DFT results

Calculations on the reaction BH3(g) + H* → BH2* + H2(g) (exchange with a surface group; the two bonds swap partners) at a surface Si atom on H-passivated Si(001)-(2×1) with +3.0% biaxial in-plane strain (periodic surface cell, 2.51 nm²) with r2SCAN+rVV10 (remark: not checked against measurements; a higher saddle may lie on the way; the saddle covers only a later part of the step) yield an activation energy from the adsorbed state of 0.77 eV, an energy of the transition state above the separated reactants of -0.10 eV, an Ea,rev (from adsorbed products) of 0.06 eV and an energetic span δE, max(Ej − Ei) with state j after state i, desorption included of 0.77 eV.
With HSE06-D3(BJ)//r2SCAN+rVV10, we obtain for the reaction O-AlMe(OiPr)* + NH3 → O-Al(NH2)(OiPr)* + CH4 (co-reactant's ligand exchange; following O-H* + AlMe2(OiPr) → O-AlMe(OiPr)* + CH4; the grafted Al is bonded to one O and one OH of the surface) on α-cristobalite SiO2(101) with 4.9 single silanols per nm² (1.63 nm² cell) (remark: r2SCAN+rVV10 missed its lab check on barriers) an activation energy from the adsorbed state of 1.70 eV, an energy of the transition state above the separated reactants of 0.81 eV and an Ea,rev (from adsorbed products) of 1.66 eV.